Calculated properties

1. WMoN2 (Pmm2), -1.2% uniaxial strain along [001]: DFT (PBEsol) distance from W to its farthest first-shell neighbor 2.178 Å, ⟨ε⊥⟩ 0.288 %
2. NbW5 (Cmmm), at 12 GPa: DFT (PBEsol) distance from W to its farthest first-shell neighbor 3.170 Å, volumetric change -3.709 %
3. W3SnSe5Te3 (Pm), -1.5% uniaxial strain along [010]: PBE+D3(BJ) distance from W to its farthest first-shell neighbor 2.766 Å, ⟨ε⊥⟩ 0.330 %
4. W3Mo5 (Cmm2), +3.6% uniaxial strain along [100]: DFT (r2SCAN) distance from W to its farthest first-shell neighbor 2.761 Å, ⟨ε⊥⟩ -0.934 %
5. TiWO₅ (Pm), under an applied pressure of 5 GPa: DFT (PBEsol) distance from W to its farthest first-shell neighbor 2.091 Å, volumetric change -3.109 %
6. WTi₃O₈ (C2/m), ε_biax = +1% in the (001) plane: DFT (r2SCAN) distance from W to its farthest first-shell neighbor 1.996 Å, lattice strain Δd/d0 of the (001) planes -1.301 %
7. WMo (Imma), -2.4% uniaxial strain along [010]: DFT (PBEsol) distance from W to its farthest first-shell neighbor 2.744 Å, ⟨ε⊥⟩ 0.777 %
8. ordered W₀.₅Mo₀.₅Se₂ (Pmmn): PBE+D3(BJ) distance from W to its farthest first-shell neighbor 2.533 Å
9. WReS₄ (P2₁/m), under an applied pressure of 3 GPa: r²SCAN+D3(BJ) distance from W to its farthest first-shell neighbor 2.747 Å, volumetric change -5.471 %
10. ordered WGe₀.₅Si₁.₅ (Cmmm): DFT (PBEsol) distance from W to its farthest first-shell neighbor 2.663 Å
11. W3MoS2Te6 (Pm), -1.2% uniaxial strain along [100]: r²SCAN+D3(BJ) (remark: doubtful: the result may have an error that comes from the set-up or the analysis) distance from W to its farthest first-shell neighbor 2.821 Å
12. Ti2WGe6 (C222), +1.5% biaxial strain in the (001) plane: DFT (r2SCAN) distance from W to its farthest first-shell neighbor 2.878 Å, lattice strain Δd/d0 of the (001) planes -0.509 %
13. W3MoSe8 (Pmm2), +1.5% uniaxial strain along [010]: PBE+D3(BJ) distance from W to its farthest first-shell neighbor 2.537 Å, ⟨ε⊥⟩ -0.072 %
14. WMoAsP (Pmm2), [010] axis strained uniaxially by +1.5%: DFT (PBE) distance from W to its farthest first-shell neighbor 2.587 Å, ⟨ε⊥⟩ -0.592 %
15. NbW₃Se₈ (Imm2), [001] axis strained uniaxially by -3%: PBE+D3(BJ) distance from W to its farthest first-shell neighbor 2.546 Å, ⟨ε⊥⟩ 0.543 %
16. NbW6 (Fmmm), -1% uniaxial strain along [001]: DFT (PBE) distance from W to its farthest first-shell neighbor 3.234 Å, ⟨ε⊥⟩ 0.304 %
17. W₂MoReTe₈ (Pm), [100] axis strained uniaxially by +1.6%: PBE+D3(BJ) distance from W to its farthest first-shell neighbor 2.871 Å, ⟨ε⊥⟩ -0.514 %
18. W₂MoSi₆ (C222), ε_biax = -0.5% in the (001) plane: DFT (PBEsol) distance from W to its farthest first-shell neighbor 2.647 Å, lattice strain Δd/d0 of the (001) planes 0.324 %
19. ordered WS₀.₂₅Se₁.₇₅ (Pm), ε_biax = -0.5% in the (001) plane: PBE+D3(BJ) distance from W to its farthest first-shell neighbor 2.540 Å, lattice strain Δd/d0 of the (001) planes 0.195 %
20. W4Mo3 (Fmm2), +1% uniaxial strain along [010]: DFT (PBEsol) distance from W to its farthest first-shell neighbor 2.740 Å, ⟨ε⊥⟩ -0.293 %
21. VWN₂ (Pmm2), under an applied pressure of 5 GPa: DFT (PBEsol) distance from W to its farthest first-shell neighbor 2.133 Å, volumetric change -1.286 %
22. W₂TiMoSe₈ (Pmm2): r²SCAN+D3(BJ) distance from W to its farthest first-shell neighbor 2.535 Å
23. HfWTi₂Si₄ (Pm), ε_biax = +2% in the (010) plane: DFT (r2SCAN) distance from W to its farthest first-shell neighbor 2.754 Å, lattice strain Δd/d0 of the (010) planes -1.916 %
24. WVO4 (P21/c), +0.8% biaxial strain in the (010) plane: DFT (PBE) distance from W to its farthest first-shell neighbor 1.990 Å, lattice strain Δd/d0 of the (010) planes -0.946 %
25. WMo3Te8 (Imm2), -1.2% biaxial strain in the (001) plane: rev-vdW-DF2 distance from W to its farthest first-shell neighbor 2.735 Å, lattice strain Δd/d0 of the (001) planes 0.407 %
26. Nb₂TiWO₈ (Cm), under an applied pressure of 6 GPa: DFT (r2SCAN) (remark: doubtful: the cells may differ in a second way, such as a distortion that only some of them made, so their differences needn't come from the stated change) distance from W to its farthest first-shell neighbor 2.240 Å, volumetric change -5.612 %
27. TaWSe4 (C2/m), +3% biaxial strain in the (100) plane: PBE+D3(BJ) distance from W to its farthest first-shell neighbor 2.571 Å, lattice strain Δd/d0 of the (100) planes -0.915 %
28. WMo₂ReSe₈ (Pmm2), ε_biax = -2% in the (010) plane: PBE+D3(BJ) distance from W to its farthest first-shell neighbor 2.519 Å, lattice strain Δd/d0 of the (010) planes 1.016 %
29. HfWO₅ (Pmn2₁), under an applied pressure of 8 GPa: DFT (r2SCAN) distance from W to its farthest first-shell neighbor 2.097 Å, volumetric change -4.063 %
30. TaWMo (Fmm2): DFT-LDA distance from W to its farthest first-shell neighbor 2.764 Å
31. VW₄Ge₃Si₇ (Cm), ε_biax = -3.6% in the (100) plane: DFT (PBEsol) distance from W to its farthest first-shell neighbor 2.826 Å, lattice strain Δd/d0 of the (100) planes 1.489 %
32. WSi₃O₈ (C2), [001] axis strained uniaxially by +2%: DFT (PBEsol) distance from W to its farthest first-shell neighbor 1.876 Å, ⟨ε⊥⟩ -0.358 %